- fluorinated α-Al2O3(0001) with 10.2 F/nm², reaction Al* + 3 F* + TMEDA(g) → Al vacancy + AlF3(TMEDA)(g) (TMEDA = tetramethylethylenediamine) at a top Al atom (originally bonded to 3 F and 3 O), in a rebuilt form of the surface, 1.37 nm² cell: RPBE//r²SCAN+rVV10 (remark: not checked against measurements; the starting site has a lower form; the surface has many rebuilt forms, and lower ones may exist) overall energy of reaction per atom etched 1.52 eV
- bulk solid AlF3 [R-3c], etch reaction AlF3(s) + 2 CH3SH(g) → AlF(SCH3)2(g) + 2 HF(g): ωB97M-V//r²SCAN+rVV10 (remark: only r2SCAN+rVV10 has a lab check's verdict) overall energy of reaction per atom etched 4.77 eV